DFT results

- Cd2Zn4S5Se in No. 6, Ga atom occupying a Cd lattice site (Ga_{Cd}) (next to 3 S and 1 Se), sublattice concentration 1/4: hybrid DFT (HSE06) (remark: doubtful: it includes the strain energy of another functional's geometry) substitution energy 1.36 eV
- hexagonal LiO in P63/mmc, Ti substituting for Li (site 2 of 2), 1 in 16: DFT (r2SCAN) substitution energy -5.56 eV
- beta1-Cu3Al, Cd atom occupying an Al lattice site (Cd_{Al}), 12.5% Cd-doped: DFT (r2SCAN) density of states within about 0.4 eV of the Fermi level 0.262 states/eV per atom
- Ru7Co3 in P-6m2: GAM density of states within about 0.4 eV of the Fermi level 1.008 states/eV per atom, spin polarisation near the Fermi level -10.80 %, largest spin moment on one atom 1.658 μB
- FeVO4 in No. 119, Cl atom occupying an O lattice site (Cl_{O}), sublattice concentration 1/16: DFT (r2SCAN) (remark: doubtful: the moment doesn't fit the electron count, so bands are partly filled on this k-mesh) net spin moment of the cell 0.778 μB, largest spin moment on one atom 3.763 μB
- ZrO2 in No. 29, (110) surface plane, thickness t = 7.3 Å: DFT (r2SCAN) electron affinity 1.92 eV [experimental value: ZrO2 (phase not stated): electron affinity = 2.4 eV]
- Ba5P4 in No. 64, Si atom occupying a P lattice site (Si_{P}) (next to 1 P), sublattice concentration 1/16: r²SCAN+D3(BJ)-ATM net spin moment of the cell 1 μB, largest spin moment on one atom 0.186 μB
- IrAl3 in No. 62: DFT (LDA) (remark: doubtful: it includes the strain energy of another functional's geometry) formation energy -0.68 eV per atom
- Pd5Au2Zn2 in No. 12, neutral Zn vacancy (V_{Zn}), cell size N_atoms = 36: DFT (r2SCAN) density of states within about 0.4 eV of the Fermi level 0.539 states/eV per atom
- CrFe2Rh3 in No. 65, (010) surface plane, thickness t = 5.6 Å: PBEsol+DMFT largest lasting moment of a d shell in the paramagnet 3.446 μB, largest instantaneous moment of a d shell 3.735 μB
- CaGeO3 perovskite in No. 62: HISS theoretical widest gap near the Fermi level 5.086 eV, theoretical gap between filled and empty levels 5.086 eV
- PbAl2ZrO6 in No. 164, (10-10) surface plane, thickness t = 9.0 Å: hybrid DFT (HSE06) mean distance to the nearest neighbour 1.885 Å, distance between the film's outermost nuclei 8.207 Å, shortest distance between two atoms 1.690 Å